First-principles data

[r²SCAN+rVV10] Si(110), with one H on each top Si atom, etch step (*Si)(*SiH)2SiF + F2(g) → (*Si)(*SiH)SiF2 + *SiHF (F2 breaking the Si-Si chain bond), 1.25 nm² cell (remark: its k-points omit Γ, so the gap may be too wide): E_HOMO − E_vac of the slab before reaction = -5.45 eV, vacuum-referenced lowest unoccupied eigenvalue of the slab prior to the step = -3.37 eV
[r²SCAN+rVV10] a-Si3N4 slab terminated by NH2 (4.3 nm⁻²) and NH (4.3 nm⁻²), full inhibitor layer of methanesulfonic acid (bound by MeSO3H + NH2* → CH3SO3* + NH3), in-plane cell area 1.16 nm², areal density of 3.4 molecules/nm² (remark: one patch of a glass that a learned potential made; the slab has a lower form): highest occupied level of the slab relative to vacuum = -5.67 eV, LUMO energy of the slab relative to the vacuum level = -1.65 eV
[r²SCAN+rVV10] α-cristobalite SiO2(101) with 4.9 single silanols per nm², after adsorbing 4.9 HCl per nm², 1.63 nm² cell: valence band maximum of the slab relative to vacuum = -7.96 eV, CBM of the slab vs. vacuum = -2.26 eV